PbPdTe (P213)
functional: r2SCAN
volume: 25.1 A^3/atom

K₂BaMo₂O₈ (R3̄m, #166)
functional: r2SCAN
volume: 17.1 A^3/atom